Calculated properties

crystal & system & functional & remark & log10 A (s⁻¹), reaction from the adsorbed state, 250 °C & log10 of the forward rate constant from the adsorbed state (s⁻¹) at 250 °C \\
\hline
amorphous SiO2 with 4.1 OH per nm² & reaction O-[C3H9Si]* + Ru(acac)3 → O-Ru(acac)2* + [C3H9Si]acac (Ru(acac)3 = tris(acetylacetonato)ruthenium) at a full inhibitor layer of (dimethylamino)trimethylsilane (bound by SiMe3(NMe2) + H* → SiC3H9* + C2H7N; 2.8 per nm²), 1.45 nm² cell, gas at 10 Pa & transition-state theory on r²SCAN+rVV10 & not checked against measurements; crowded by its periodic images; from a constrained structure, not a true saddle; one patch of a glass that a learned potential made; the slab has a lower form; with estimated vibrations & 10.5 & -29.3 \\